First-principles data

crystal; symmetry; system; measured; theory; remark; result
potassium lithium phosphide K2LiP; Cmcm, no. 63; -; -; HSE06; -; theoretical band gap 1.55 eV
MnSe2; P-3m1; -; MnSe2 (Pa-3): formation enthalpy = -40 kcal/mol, or -0.578 eV/atom; RPA@PBEsol; doubtful: it includes the strain energy of another functional's geometry; formation energy -0.57 eV/atom
lutetium titanium niobium oxide Lu2TiNbO7; Cm, no. 8; -; -; PBEsol; -; volume 14.6 Å³/atom
Li2HAsS4; P1; -; -; B3LYP; -; theoretical band gap 3.41 eV
Cd4ZnS5; I-4m2; -; -; BEEF-vdW; -; mean electron effective mass 0.13 m_e
tungsten nickel phosphide WNiP; P-62m, no. 189; under uniaxial strain of -2.4% in the [0001] direction; -; PBEsol; -; volume 12.0 Å³/atom
Mg2Ge2As3P; C2, no. 5; -; -; MACE-MPA-0 (machine-learned potential); -; formation energy -0.28 eV/atom
intermetallic UTi2; Fd-3m, no. 227; -; -; SevenNet-0 (machine-learned potential); without LO-TO splitting; highest zone-center phonon frequency 212 cm-1
lanthanum scandium oxide LaSc3O6; Imm2, no. 44; ε_biax = +1% in the (010) plane, all other strains zero; -; mBJ; -; hole mass (harmonic mean over directions) 1.443 m_e
PdAl2; Fm-3m; -; -; HSE06; -; volume 17.1 Å³/atom
Ti4Se6TeS; P1; on the lattice of Mo4Se6TeS; -; r²SCAN+D3(BJ); -; "mean distance to the nearest neighbour 2.454 Å; mean distance from the Ti site to its 8 nearest neighbours 2.718 Å"
intermetallic TaMoCo4Al2; P4/mmm, no. 123; -; -; PBEsol+SOC; -; net magnetic moment 0.55 μB/atom